Simulation summary

| Crystal | Symmetry | System | Functional | Remark | Result | expt. |
|---|---|---|---|---|---|---|
| orthorhombic ScAlBN3 | Cmcm | on the lattice of GaAlBN3 | rev-vdW-DF2 | doubtful | hole effective mass mh* harmonically averaged over directions 0.980 m_0 | - |
| orthorhombic Mg3ZnS3Se | Pmm2 | -3% biaxial strain in the (001) plane | DFT-PBEsol | doubtful | hole effective mass mh* harmonically averaged over directions 0.799 m_0 | - |
| rhombohedral LaSbSc2O6 | R32 | - | DFT-PBE | - | hole effective mass mh* harmonically averaged over directions 1.550 m_0 | - |
| trigonal Al6P5As | P3m1 | at 1 GPa | DFT-PBEsol | - | hole effective mass mh* harmonically averaged over directions 0.384 m_0 | - |
| hexagonal SiC | P-6m2 | +3.6% biaxial strain in the (0001) plane | GFN1-xTB (tight binding) | doubtful | hole effective mass mh* harmonically averaged over directions 1.756 m_0 | SiC (6H, P63mc): hole mass = 1 m_e (p-type, Hall measurements) |
| Mo2SSe3 | - | sheet, +1.5% biaxial strain in its plane | DFT-r2SCAN | - | hole effective mass mh* harmonically averaged over directions 2.534 m_0; energy relative to the unstrained structure 6.136 meV atom⁻¹; average in-plane stress σ2D (+ tensile, − compressive) 2.167 N/m | - |
| Mo4S5Se3 | Pm | -0.8% biaxial strain in the (001) plane | GFN1-xTB (tight binding) | doubtful | hole effective mass mh* harmonically averaged over directions 1.896 m_0 | - |
| trigonal YGa2Al3N6 | P3m1 | - | DFT (LDA) | - | hole effective mass mh* harmonically averaged over directions 0.898 m_0 | - |